MgCuP (P6₃mc)
functional: rev-vdW-DF2
directional harmonic mean hole mass ⟨1/mh*⟩⁻¹: 0.204 m0

Zn6S5Te (C2)
functional: r²SCAN
directional harmonic mean hole mass ⟨1/mh*⟩⁻¹: 0.398 m0

OsRuP₄ (P2/m)
functional: GGA-PBEsol
directional harmonic mean hole mass ⟨1/mh*⟩⁻¹: 0.371 m0
GH: 155.7 GPa
VRH Young's modulus: 377.1 GPa
ν_VRH: 0.211
longitudinal wave velocity of the polycrystalline aggregate: 7.304 km/s

In₄Ga₂ScAlO₁₂ (P1)
functional: mBJ
directional harmonic mean hole mass ⟨1/mh*⟩⁻¹: 2.041 m0

Rb₃AsS₄ (I4̄3m)
functional: HSE
directional harmonic mean hole mass ⟨1/mh*⟩⁻¹: 1.897 m0

CuIn₂Se₃Cl (Cm)
functional: r2SCAN+D3(BJ)-ATM
remark: doubtful
directional harmonic mean hole mass ⟨1/mh*⟩⁻¹: 1.099 m0

Sr₂SbBr (R3̄m)
functional: GGA-PBEsol
directional harmonic mean hole mass ⟨1/mh*⟩⁻¹: 0.416 m0
GH: 14.31 GPa
VRH Young's modulus: 36.03 GPa
elastic stiffness c11: 49.68 GPa
elastic stiffness c12: 17.98 GPa

HgVO3 (P-1)
functional: rev-vdW-DF2
remark: doubtful
directional harmonic mean hole mass ⟨1/mh*⟩⁻¹: 0.968 m0

Cs₃TcO₄ (I4̄2m)
functional: HSE
remark: doubtful
directional harmonic mean hole mass ⟨1/mh*⟩⁻¹: 7.490 m0

ordered MgSe₀.₈Te₀.₂ (I4̄m2)
functional: GGA-PBEsol
directional harmonic mean hole mass ⟨1/mh*⟩⁻¹: 0.705 m0
GH: 14.06 GPa
VRH Young's modulus: 38.24 GPa
elastic stiffness c11: 69.70 GPa
elastic stiffness c12: 27.52 GPa

ZrBrCl (R3m), two-dimensional (2D) nanosheet, 2 ML
functional: DFT-LDA
directional harmonic mean hole mass ⟨1/mh*⟩⁻¹: 0.438 m0

perovskite YGaO₃ (Pnma)
functional: r²SCAN
directional harmonic mean hole mass ⟨1/mh*⟩⁻¹: 1.214 m0